First-principles data

r2SCAN+rVV10 run on unsupported 8-cation-layer (011) slab cleaved from ferroelectric o-Hf₀.₅Zr₀.₅O₂ (Pca21), c-axis polarization, plane-by-plane Hf/Zr alternation, 1 extra F⁻ on the + surface and as many extra H⁺ on the − surface per 37 Å² cell (remark: not checked against measurements; sensitive to the arrangement of H) finished: E_vac at the face with positive polarisation charge referenced to E_vac at the face with negative polarisation charge = 2.48 eV
PBEsol on r2SCAN+rVV10 geometries run on cubic ZrO₂ (111) slab model (space group P4̄3m, 5 cation layers, no substrate), at -6% biaxial strain, bare, held to its symmetry (remark: not checked against measurements; keeps its phase only while its symmetry is held) finished: E_vac at the face with positive polarisation charge referenced to E_vac at the face with negative polarisation charge = -0.17 eV
r2SCAN on r2SCAN+rVV10 geometries run on unsupported 8-cation-layer (011) slab cleaved from ferroelectric o-HfO₂ (Pca21), polar c axis, 1 O adsorbed as peroxide per 37 Å² cell on each surface (remark: not checked against measurements; it may have no barrier to the lower form; only metastable) finished: E_vac at the face with positive polarisation charge referenced to E_vac at the face with negative polarisation charge = -1.19 eV